Simulation summary

According to DFT-r2SCAN, BiLaO6Sc2 (Cc, monoclinic) has an ε<sub>s</sub> of 36.6.
According to DFT-PBEsol, pyrite-type ruthenium diselenide has a heat of formation of -0.49 eV per atom. Measurements on it find a formation enthalpy of -0.6056 eV/atom (298.15 K, weighted average of second- and third-law evaluations, selenium vapour pressure).
According to M06-2X, AlB<sub>2</sub>N<sub>3</sub> (P3m1) (+1% uniaxial strain parallel to [11-20]) has a computed minimum direct energy gap of 8.773 eV.
At the PET-MAD-S 1.6+D3(BJ) (machine-learned potential) level, PbPdF<sub>6</sub> (R-3) ((0001) plane strained biaxially by -2%) shows a lowest zone-center optical phonon frequency (negative if imaginary) of 85.69 cm^-1.